First-principles data

Within ωB97M-V//ωB97X-D3(BJ), the gas-phase dissociation WO2(NEtMe)2 → WO(NEtMe)2 + O (remark: not checked against measurements) is found to have a bond dissociation energy at 0 K of 7.04 eV.
Within B2GP-PLYP-D3(BJ)//ωB97X-D3(BJ), the gas-phase dissociation Zr(vinyl)4 → Zr(vinyl)3 + C2H3 (remark: not checked against measurements) is found to have a bond dissociation energy at 0 K of 3.33 eV.
the reaction N₂H₂(g) → N₂H(g) + H(g) (parent molecule: diazene) was studied in CCSD(T)//ωB97X-D3(BJ) (remark: not checked against measurements), where its bond dissociation energy at 0 K equals 2.67 eV.
the gas-phase dissociation Ni(MeCp) → Ni + MeCp was studied in B2GP-PLYP-D3(BJ)//ωB97X-D3(BJ) (remark: not checked against measurements), where its bond dissociation energy at 0 K equals 2.75 eV.